{"formula": "a-GaZnO (Ga:Zn = 5:1)", "case": "102 O atoms, defect-free, melt-quenched sample 4", "xc": "LAK on r²SCAN geometries", "remark": "such values missed their lab check; a learned potential made the glass", "mean absolute ¹⁷O NQCC (C_Q) over all O nuclei [MHz]": 4.47, "mean absolute value of C_Q (e²qQ/h) for ¹⁷O at the 86 sites bound to 3 metal centres [MHz]": 4.77, "mean absolute value of C_Q (e²qQ/h) for ¹⁷O at the 15 sites bound to 4 metal centres [MHz]": 2.80}
{"formula": "amorphous In-Ga-Zn-O (In:Ga:Zn = 3:2:1)", "case": "102 O atoms, defect-free, melt-quenched sample 4", "xc": "LAK on r²SCAN geometries", "remark": "such values missed their lab check; a learned potential made the glass", "mean absolute ¹⁷O NQCC (C_Q) over all O nuclei [MHz]": 3.50, "mean absolute value of C_Q (e²qQ/h) for ¹⁷O at the 46 sites bound to 3 metal centres [MHz]": 4.47, "mean absolute value of C_Q (e²qQ/h) for ¹⁷O at the 55 sites bound to 4 metal centres [MHz]": 2.70}
{"formula": "a-InGaO (In:Ga = 1:2)", "case": "108 O atoms, defect-free, melt-quenched sample 5", "xc": "r²SCAN with semicore states", "remark": "such values missed their lab check; a learned potential made the glass", "mean absolute ¹⁷O NQCC (C_Q) over all O nuclei [MHz]": 4.41, "mean absolute value of C_Q (e²qQ/h) for ¹⁷O at the 82 sites bound to 3 metal centres [MHz]": 4.92, "mean absolute value of C_Q (e²qQ/h) for ¹⁷O at the 25 sites bound to 4 metal centres [MHz]": 2.66}
{"formula": "amorphous In-Ga-Zn-O (In:Ga:Zn = 5:1:3)", "case": "96 O atoms, defect-free, melt-quenched sample 6", "xc": "LAK on r²SCAN geometries", "remark": "such values missed their lab check; a learned potential made the glass", "mean absolute ¹⁷O NQCC (C_Q) over all O nuclei [MHz]": 2.89, "mean absolute value of C_Q (e²qQ/h) for ¹⁷O at the 26 sites bound to 3 metal centres [MHz]": 4.23, "mean absolute value of C_Q (e²qQ/h) for ¹⁷O at the 67 sites bound to 4 metal centres [MHz]": 2.39, "mean absolute value of C_Q (e²qQ/h) for ¹⁷O at the 3 sites bound to 5 metal centres [MHz]": 2.44}